Calculated properties

At the DD-RSH-CAM level, a Mn_Si center in 4H-SiC (P63mc, no. 186) (substitutional site 2a, coordination number 4 with C ligands, mean bond length at the site 1.88 Å) (remark: this method missed its lab check) shows a highest thermodynamically stable charge state of 1 e and a lowest stable defect charge state of -2 e. According to DD-RSH-CAM, an Ag_i center in hexagonal BN (remark: a lower state may be missing; a further charge may be stable; this method missed its lab check) has a highest thermodynamically stable charge state of 1 e and a lowest stable defect charge state of -1 e. According to DD-RSH-CAM, a Gd_Zn center in ZnInGaO4 (R3m, no. 160) (remark: a further charge may be stable; this method missed its lab check) has a highest thermodynamically stable charge state of 1 e and a lowest stable defect charge state of 0.00 e. According to HSE06, a Ti_Zr center in polar orthorhombic ZrO2 (remark: the carriers may be the host's own; a charge may not be stable; this method missed its lab check) has a highest thermodynamically stable charge state of 2 e. At the DD-RSH-CAM level, an Au_i center in 2H-WSe2 (P63/mmc, no. 194) (remark: a lower state may be missing; this method missed its lab check) shows a highest thermodynamically stable charge state of 1 e and a lowest stable defect charge state of -1 e. According to r2SCAN with HSE06 band edges, a Fe_B center in zinc-blende BAs (remark: a further charge may be stable; this method missed its lab check) has a highest thermodynamically stable charge state of 1 e and a lowest stable defect charge state of -1 e. According to HSE06, a Sn_Y center in cubic Y2O3 (substitutional site 8a, coordination number 6 with O ligands, mean bond length at the site 2.28 Å) (remark: a further charge may be stable; this method missed its lab check) has a highest thermodynamically stable charge state of 1 e. According to HSE06, an Al_Mo center in 2H-MoS2 (remark: not checked against measurements) has a highest thermodynamically stable charge state of 0.00 e.